Calculated properties

According to HSE06@PBE, HfZrO4 (space group Pc, monoclinic) (-2% biaxial strain in the (100) plane) has a theoretical band-gap energy of 5.90 eV.
At the PBEsol level, Cd2ZnO3 (space group C2/m, monoclinic) shows a theoretical band-gap energy of 0.00 eV.
At the LAK level, Ti2Al3 (space group R-3m, rhombohedral) (on the lattice of Co2Al3) shows a theoretical band-gap energy of 0.00 eV.
At the HSE06@PBE level, AlGaAsP (space group Pmm2) (+1.2% biaxial strain in the (010) plane) shows a theoretical band-gap energy of 2.07 eV.